compound  symmetry  functional  result
Fe3Rh  Immm  r2SCAN  mean Bader charge (Fe) 0.27 e; mean Bader charge (Rh) -0.80 e
Li3PaSe4  P2/c  r2SCAN  elastic constant (C46) -3.2 GPa
Au5CdAl2  Immm  r2SCAN  plasma frequency 6.78 eV; rms Fermi velocity 10.5 ×10⁵ m/s; resistivity times mean free path 11.8 ×10⁻¹⁶ Ω m²; lowest plasma frequency 6.34 eV; highest plasma frequency 7.06 eV; resistivity times mean free path along best axis 10.5 ×10⁻¹⁶ Ω m²
Sr2LaRh9  R-3m  r2SCAN  absorption of a small sphere in water (400 to 700 nm) 14 μm²/μm³; absorption of a small sphere in water (700 to 1350 nm) 3.7 μm²/μm³
C8H14CaN4O8S2  P-1  r2SCAN+SOC  valence spin splitting 0.00 meV; valence spin splitting coefficient α 0.00 eV Å; conduction spin splitting 0.00 meV; conduction spin splitting coefficient α 0.00 eV Å
BeSnAsP  Cc  r2SCAN shifted to the HSE06 gap  refractive index at long wavelengths 3.20; electronic permittivity 10.3; refractive index at 589 nm 3.76; birefringence at long wavelengths 0.156; birefringence at 589 nm 0.329; onset of direct absorption at 1 per μm 2.13 eV
CsEuMnO3  Cmcm  r2SCAN+U  mean Bader charge (Cs) 0.83 e; mean Bader charge (Eu) 1.93 e; mean Bader charge (Mn) 1.39 e; mean Bader charge (O) -1.38 e
AgGe2Te3  Immm  r2SCAN+rVV10  nearest neighbours (Ge–Te) 2.89 Å; nearest neighbours (Ag–Te) 2.91 Å
CaScRh2  P4/mmm  r2SCAN  mean Bader basin volume (Ca) 12.7 Å³; mean Bader basin volume (Sc) 10.1 Å³; mean Bader basin volume (Rh) 24.7 Å³
BaO2  C2/c  r2SCAN  electron mass (at 32° from c) 0.48 m_e; electron mass (along b) 0.83 m_e; electron mass (at 32° from the normal to the bc plane) 1.1 m_e
La7In3  Immm  r2SCAN  electrons per atom (filled shells, In 5p) 2.1; band centre from the Fermi level (filled shells, In 5p) -1.24 eV
C8H8CdN4S2  C2/c  r2SCAN+rVV10  gap slope with pressure 10.2 meV/GPa; calculated gap slope with log volume -0.17 eV; calculated least direct gap slope with log volume -0.19 eV; hydrostatic bulk modulus 16.4 GPa